MoRu2IrO8 (Pm) / MS2 (remark: doubtful: it includes the strain energy of another functional's geometry) / energy of mixing from Ru3IrO8 and Mo3IrO8 in the P2/m structure: -11.25 meV/atom